DFT results

Ga vacancy near the SiO₂/Al₀.₂₅Ga₀.₇₅N interface, polar faces, 5.8 Å from interface 1 toward the Al₀.₂₅Ga₀.₇₅N bulk, metal-polar (0001) Al₀.₂₅Ga₀.₇₅N/SiO₂ boundary, bonds to 4 N by DFT-HSE06 (remark: one site in one model; not converged with the cell's size; an unsure charge correction; this method missed its lab check) => vertical level above valence band of Al0.25Ga0.75N (charge -1 to -2) 2.63 eV, relaxation energy after the vertical transition (charge -1 to -2) 0.69 eV, vertical level above valence band of Al0.25Ga0.75N (charge -2 to -1) 1.34 eV, relaxation energy after the vertical transition (charge -2 to -1) 0.60 eV, mass-weighted displacement ΔQ between the charge states (-1/-2) 3.6 amu^½ Å